r2SCAN+rVV10 predicts that initially bare Mo(110), after adsorbing 3.6 N per nm² (0.84 nm² cell) (remark: from a provisional projection) has a mean ICOHP of the intact back bonds to Mo before the modification (surface Mo bonded to 1 N of the added atoms) of -2.27 eV and a mean ICOHP of the intact back bonds to Mo after the modification (surface Mo bonded to 1 N of the added atoms) of -2.02 eV.